Simulation summary

With r2SCAN, we obtain for NaLi$_{2}$AlH$_{6}$ (No. 4) a calculated band gap of 3.8 eV.
With r2SCAN+U, we obtain for BaMn$_{2}$O$_{8}$ (No. 70) a total magnetic moment per atom of 0.0 Bohr magnetons per atom.
Calculations on brown phase BaNd$_{2}$CuO$_{5}$ with r2SCAN (remark: 4f levels left out) yield a calculated smallest direct band-gap energy E$_{g}$,dir of 2.48 eV.
With r2SCAN+U, we obtain for NiMn2O4 (Cmc21) a density ρ of 5.75 g/cm³ and a decomposition energy ΔE$_{d}$ (compound minus competing phases) of 80 meV per atom.
With r2SCAN, we obtain for Sc3PtAu3Al2 (Amm2) (no spin) a density ρ of 9.83 g/cm³, a cohesion energy of 4.85 eV per atom and a DOS at the Fermi level of 0.67 per eV per atom.
Calculations on BiZn2O2(PO4) (Pnma) with r2SCAN yield a formation energy of -1.9 eV per atom.
Calculations on perovskite TlCrO$_{3}$ with r2SCAN yield a density ρ of 9.14 g/cm³, a decomposition energy ΔE$_{d}$ (compound minus competing phases) of 142 meV per atom and a cohesion energy of 4.41 eV per atom.
Calculations on Ba$_{4}$Zn$_{2}$Ta$_{2}$O$_{11}$ (No. 139) with HSE06 yield a calculated smallest direct band-gap energy E$_{g}$,dir of 4.56 eV.